When ordered CaGa1.5Al0.5 (Cm, monoclinic) is calculated with DFT (PBEsol), the mean atomic volume is 20.8 A^3/atom.
When L10 NiPd (P4/mmm, tetragonal) is calculated with PET-OMat-S (machine-learned potential), the mean atomic volume is 13.2 A^3/atom.
When As3Ba3In2P (C2, monoclinic) (at a pressure of 1 GPa) is calculated with HISS, the mean atomic volume is 30.9 A^3/atom.
We ran AM05 on ordered InP0.5As0.25Sb0.25 (P3m1, trigonal) and found that its mean atomic volume is 28.4 A^3/atom.